{"compound": "adsorbate-free Pt(111)", "system": "surface Pt atom (bonded to 9 Pt, and to Zn of the adsorbate; level with the adsorbate-free surface's top heavy atom; one of 3 alike) beside the adsorbed product of the step ZnEt* → Zn* + Et* (earlier: ZnEt2 dissociates at its bond to Et), adsorbed at a surface density of 0.94 × 10¹⁴ per cm²", "method": "r2SCAN on r2SCAN+rVV10 geometries", "remark": "the program warned about the relaxation's electronic state; the product may have lower forms", "Bader charge of Pt (ground state) [e]": -0.18, "Bader charge of Pt (with the core hole, counting its charge) [e]": -0.10, "range of the initial-state Pt 4f7/2 shifts over the like atoms (highest less lowest) [eV]": 0.06}